r2SCAN meta-GGA predicts that tetragonal Fe6PtPdNi2 [P4mm] has an average volume per atom of 12.5 A^3/atom. BEEF-vdW predicts that tetragonal Fe2Co5RuGa8 [I4/mmm] has a net magnetic moment μ of 0.23 μ_B/atom. GGA-PBEsol gives tin replacing silicon (Sn_Si) (next to 1 C) in orthorhombic GeSi6C [Amm2] (site fraction 1/24) a near-Fermi-level density of states (DOS, window half-width ≈ 0.4 eV) of 0.151 states/eV per atom. PBEsol+D3(BJ) gives the (110) facet of orthorhombic La2OSe2 [Cmc21] (16.1 Å thick film) an electron affinity of 3.33 eV.